Simulation summary

1. Ru5Pt3 in Pmm2, Au substituting for Pt (site 3 of 3), 8.33% Au: DFT (PBE) N(E) within ~0.4 eV of E_F 1.188 states/eV per atom
2. ζ-Fe2N-type W₂C: DFT (PBEsol) N(E) within ~0.4 eV of E_F 0.478 states/eV per atom
3. Mo₃C₂P in R32, no. 155: DFT (PBEsol) N(E) within ~0.4 eV of E_F 0.295 states/eV per atom
4. Cd4Se3S in Pm-3m, In substituting for Cd (next to 6 Se), 12.5% In: DFT (PBEsol) (remark: doubtful) N(E) within ~0.4 eV of E_F 0.092 states/eV per atom
5. β1-Ni₃Si: DFT (PBE) (remark: doubtful) N(E) within ~0.4 eV of E_F 0.535 states/eV per atom
6. HfZr₂Ti₃N₆ in P1, no. 1, neutral Ti vacancy (V(Ti)) (site 1 of 3), calculated in a cell of 36 atoms: optB88-vdW N(E) within ~0.4 eV of E_F 0.343 states/eV per atom
7. BaHg in Pm3̄m, no. 221: vdW-DF2 N(E) within ~0.4 eV of E_F 0.692 states/eV per atom
8. hexagonal YSi₂, Ga on the Si site (Ga(Si)), 1 of 16 replaced: DFT (PBEsol) N(E) within ~0.4 eV of E_F 0.506 states/eV per atom
9. orthorhombic Ag₃Sn: DFT (PBE) N(E) within ~0.4 eV of E_F 0.260 states/eV per atom
10. Zr2AlC MAX phase in P63/mmc, neutral Zr-on-Al antisite, 32-atom cell: rev-vdW-DF2 N(E) within ~0.4 eV of E_F 0.495 states/eV per atom
11. VTaC₂ in R3̄m, no. 166, neutral vanadium vacancy (Vac(V)), calculated in a cell of 28 atoms: r²SCAN+rVV10 N(E) within ~0.4 eV of E_F 0.358 states/eV per atom
12. HfNbCN in R3m, no. 160, Zr on the Hf site (Zr(Hf)), with 14.3% zirconium: r2SCAN meta-GGA N(E) within ~0.4 eV of E_F 0.310 states/eV per atom